ThHg2(10-12) [P63/mmc, No. 194]
functional: r2SCAN
remark: on (10−12), N next to Th, H to Hg and Th
r²SCAN barrier height ΔE‡ for dissociating adsorbed NH3: 0.91 eV
energy of dissociatively adsorbed NH3 with adjacent fragments, using the r²SCAN functional: -1.35 eV
TS energy for NH3 bond scission calculated with the r2SCAN meta-GGA: -0.258 eV

PtGe2 (platinum digermanide) [Fm-3m, No. 225], (111)-oriented surface
functional: r2SCAN
surface formation energy: 0.66 J/m2

Li2TeCl6 [P-31m, No. 162]
functional: HSE06
computed band-gap energy: 3.43 eV

L21 Fe2TiSi, neutral V_Fe center, Fe-rich
functional: r2SCAN
formation energy: 1.24 eV

antiperovskite Sc3AlC(310) [Pm-3m, No. 221]
functional: r2SCAN+rVV10
surface formation energy: 2.06 J/m2

TmAgTe2 [P-421m]
functional: r2SCAN+rVV10
volume: 28.4 Å³/atom

Mn2Ni5Ge [Pbam, No. 55], neutral V_Mn center, Mn-rich
functional: r2SCAN
formation energy: 2.05 eV

LiCdInSe3 [Cm], (010) surface
functional: r2SCAN+rVV10
ionization potential: 6.10 eV

Sr2LaTa3O11 [Imm2, No. 44]
functional: HSE06
computed band-gap energy: 4.28 eV

NiSiO3 (nickel metasilicate) [C2/c, No. 15], (110)-oriented surface
functional: r2SCAN+U
ionization potential: 7.29 eV

SO3 (sulfur trioxide) [P21/c, No. 14]
functional: r2SCAN+rVV10
K0: 17 GPa

TaV2C2 [R-3m, No. 166], O_i center
functional: r2SCAN
change in total cell magnetisation on addition of one oxygen atom: 0.61 μ_B

LaGd2Ni9(0001) [R-3m, No. 166]
functional: r2SCAN
surface formation energy: 1.60 J/m2

Hg2BeTe3 [Cmc21, No. 36], Sb_Te center
functional: the study of a defect (r2SCAN+rVV10, against HSE06's band edges)
E_form (mid-gap Fermi level, growth conditions favoring the defect): 0.60 eV
mid-gap defect formation energy minimised over sites and allowed chemical potentials: 0.47 eV

RhZr7O16 [P1, No. 1]
functional: r2SCAN
ΔEf: -3.32 eV/atom

Au32SeS15(111) [P-43m, No. 215]
functional: r2SCAN
surface formation energy: 0.57 J/m2

Lu8Bi7O28(AsO4) [C2, No. 5]
functional: r2SCANh
net magnetization: 0.00 μB/atom

LaSbS3 [Pnma]
functional: r2SCAN+rVV10
net magnetization: 0.00 μB/atom

InTe3 [P21/m, No. 11]
functional: r2SCAN
net magnetization: 0.00 μB/atom

Bi3W2SbO12 [P1, No. 1]
functional: r2SCAN+rVV10
ΔEf: -1.89 eV/atom

Nb16V15TeO80 [Cm, No. 8]
functional: PBEsol
ΔEf: -2.50 eV/atom

MnGe2S4 [R-3m, No. 166]
functional: r2SCAN+rVV10
ΔEf: -0.50 eV/atom

LaPd3Se4(211) [Pm-3n, No. 223]
functional: r2SCAN
surface formation energy: 0.67 J/m2

MgHf2N3 [P-3m1], (10-12) surface
functional: r2SCAN
workfunction: 2.11 eV

Pd7Ge(111) [Fm-3m, No. 225]
functional: the study of adsorption in HSE06 (starting from r2SCAN's structures)
remark: on one of two sides that nearly tie
HSE06 adsorption energy of H: -0.73 eV
E_ads(H) − E_ads(S) (HSE06): 0.77 eV

chalcopyrite InGaP2(110) [I-42d, No. 122]
functional: r2SCAN
ionization potential: 5.48 eV

CuInSnS4 [Imma], neutral In vacancy, In-rich
functional: r2SCAN
formation energy: 4.49 eV

SmMn6Sn6 [P6/mmm], (0001) surface
functional: RPBE
surface formation energy: 0.89 J/m2

half-Heusler LiInSn [F-43m, No. 216]
functional: r2SCAN
K0: 40 GPa

Hf5ZrN5 [C2/m]
functional: r2SCAN
elongation of the equilibrium morphology: 1.01
Wulff shape flatness: 1.018
percentage of total facet area from the dominant form in the equilibrium morphology: 32 %
area-averaged γ of the equilibrium crystal shape (ECS): 1.74 J/m2
5 nm particle formation energy: -1.546 eV/atom
sphericity (Wulff construction): 0.83

Ruddlesden-Popper Ba2ZrO4 [I4/mmm]
functional: r2SCAN
ΔEf: -3.38 eV/atom

Mn5Fe3 [Cmmm], (110) surface
functional: r2SCAN
surface formation energy: 1.92 J/m2